DFT results

At the r2SCAN level, sulfur at the Σ9 (221)[1-10] symmetric tilt grain boundary in fcc copper (0.77 nm² per solute atom) (remark: not checked against measurements) shows a FS segregation energy with the solute staying at the site exposed by cleavage, substitutional site in bulk Cu as zero (negative = bound) of -2.21 eV.

At the r2SCAN level, interfacial Bi in the Cu(111)/Ta-TaN(0001) coincidence interface (Ta-terminated TaN, WC structure type) (one solute atom per 0.66 nm², with TaN strained -0.6% and -0.6% to fit a 4:3 surface-cell match at 30° rotation) (remark: not checked against measurements; an idealized interface, with no sites tried inside the TaN; the host has moments that may be an artifact; the conductor would break within itself first) shows an E_seg^FS, solute from a bulk substitutional site in Cu to the TaN fracture surface (negative = binding) of -3.95 eV.

According to r2SCAN, Al segregant at the coincidence interface between Cu(111) and β-Si3N4(0001) (one solute atom per 0.50 nm², with Si3N4 strained -0.3% and -0.3% to fit a 9:1 surface-cell match at 0° rotation) (remark: not checked against measurements; an idealized interface, with no sites tried inside the Si3N4; may not be fully relaxed; the conductor would break within itself first; the fracture surfaces are metastable; includes a transfer of charge that parted faces wouldn't have) has an E_seg^FS, solute from a bulk substitutional site in Cu to the Si3N4 fracture surface (negative = binding) of -0.14 eV.